H interstitial in low-density amorphous InGaZnO<sub>4</sub> (5.53 g/cm³), avg. over sites / r2SCAN + transition-state theory (remark: a learned potential made the glass; not checked against measurements; in r2SCAN it would probably ionise first at some sites) / log10 hopping rate [s⁻¹], easiest (lowest-E<sub>a</sub>) H hop among metals, charge -1, 100 °C 2.0 / log10 hopping rate [s⁻¹], easiest (lowest-E<sub>a</sub>) H hop among metals, charge -1, 250 °C 5.1 / log10 hopping rate [s⁻¹], easiest (lowest-E<sub>a</sub>) H hop among metals, charge -1, 400 °C 6.9
silicon (Si), defect pair of a substitutional tin atom and a substitutional platinum atom, charge +1, spin 1/2, about Cs symmetry, nucleus: Sn with 3 Si at 2.55 to 2.56 Å and 1 Pt at 2.59 Å, part of the defect, 3.92 Å from the atom with the most spin / DD-PBE0 on HSE06 geometries (remark: the isotropic part lacks core polarization) / Fermi contact term of the ¹¹⁹Sn hyperfine interaction 83.1 MHz / anisotropic ¹¹⁹Sn hyperfine coupling constant b (A∥ = a + 2b) -7.06 MHz